{"formula": "Pd3In2Sn3", "sg": "R-3m", "xc": "DFT-HSE06", "remark": "without LO-TO splitting", "highest zone-center phonon [cm⁻¹]": 235}
{"formula": "C10H16N2Se2", "sg": "P-1", "case": "at 1 GPa", "xc": "r2SCAN+D3(BJ)", "volume [Å³ per atom]": 9.7}
{"formula": "Au2Al", "sg": "P6_3/mmc", "xc": "PBEsol+SOC", "density of states within about 0.2 eV of the Fermi level [states/eV per atom]": 0.237}
{"formula": "pyrite-type SiN2", "case": "-2.4% biaxial strain in the (001) plane", "xc": "DFT (LDA)", "hole mass (harmonic mean over directions) [m_e]": 0.727}